First-principles data

P21/c monoclinic phase of HfO2 with In dopants at 6.25% of cation sites and charge-neutralizing O vacancies at 1.56% of sites, stress-free, one quasi-random Hf30In2O63 cell by HSE06 hybrid DFT (remark: not checked against measurements) => theoretical energy band gap (counting any defect levels) 5.03 eV
antipolar orthorhombic (Pbca) ZrO2 with Sr on 3.12% of the cation sites and compensating vacancies on 1.56% of the O sites, clamped to the polar phase's (111) plane at +1% biaxial strain, in its own lowest orientation, one quasi-random Zr31SrO63 cell by HSE06 on r2SCAN+rVV10 geometries (remark: not checked against measurements) => theoretical energy band gap (counting any defect levels) 5.32 eV
antipolar orthorhombic (Pbca) Hf0.5Zr0.5O2 with Ti on 6.25% of the cation sites, stress-free, one quasi-random Hf15Zr15Ti2O64 cell by DFT (PBEsol) (remark: not checked against measurements) => theoretical energy band gap (counting any defect levels) 3.02 eV
polar orthorhombic (Pca21) ZrO2 with Ti on 6.25% of the cation sites, (111) film at -1% biaxial strain, one quasi-random Zr30Ti2O64 cell, uniform polarization reversal through the tetragonal structure by HSE06 on r2SCAN+rVV10 geometries => theoretical energy band gap (at the transition state) 4.87 eV
anatase TiO2 with 1 Al for Ti and 1 Sb for Ti in 16 formula units, lowest arrangement found, stress-free, space group Pmm2 by DFT-LDA (remark: not checked against measurements) => theoretical energy band gap 2.15 eV
polar orthorhombic ZrO2 (space group 29) with cation-site B at 6.25% and compensating O vacancies on 1.56% of the O sublattice, stress-free, one quasi-random Zr30B2O63 cell by r2SCAN meta-GGA (remark: not checked against measurements) => theoretical energy band gap (counting any defect levels) 4.12 eV
wurtzite AlN doped with 8.33% Gd on the cation sites, (0001) film at +3% biaxial strain, one quasi-random Al44Gd4N48 cell, lowest unconstrained path found for polarization reversal in 48 formula units by HSE06 on r2SCAN+rVV10 geometries (remark: 4f levels left out) => theoretical energy band gap (at the transition state) 4.16 eV
Ce:ZrO2, tetragonal P42/nmc, 6.25% cation-site substitution, dopants ordered into adjacent cation planes in turn perpendicular to the polar-phase c axis, stress-free, Zr30Ce2O64 cell by DFT-LDA (remark: not checked against measurements) => theoretical energy band gap (counting any defect levels) 2.48 eV
polar orthorhombic (Pca21) HfO2 with Sr on 3.12% of the cation sites and compensating vacancies on 1.56% of the O sites, clamped to the polar phase's (111) plane at -2% biaxial strain, in its own lowest orientation, one quasi-random Hf31SrO63 cell by r2SCAN+rVV10 (remark: not checked against measurements) => theoretical energy band gap (counting any defect levels) 4.17 eV
polar orthorhombic Hf0.5Zr0.5O2 (space group 29) with cation-site Sr at 3.12% and compensating O vacancies on 1.56% of the O sublattice, stress-free, one quasi-random Zr16Hf15SrO63 cell, lowest unconstrained path found for polarization reversal in 32 formula units by HSE06 on r2SCAN+rVV10 geometries => theoretical energy band gap (at the transition state) 5.67 eV
polar orthorhombic (Pca21) HfO2 with Y on 6.25% of the cation sites and Nb on 6.25% of the cation sites, stress-free, one quasi-random Hf28Y2Nb2O64 cell by DFT (PBEsol) (remark: not checked against measurements) => theoretical energy band gap (counting any defect levels) 3.13 eV
tetragonal (P42/nmc) phase of ZrO2 doped with Be on 6.25% of cation sites, with 3.12% of the O sites vacant for charge compensation, stress-free, one quasi-random Zr30Be2O62 cell by HSE06 hybrid DFT (remark: not checked against measurements; the tetragonal cell is distorted, and is tetragonal only on average) => theoretical energy band gap (counting any defect levels) 5.63 eV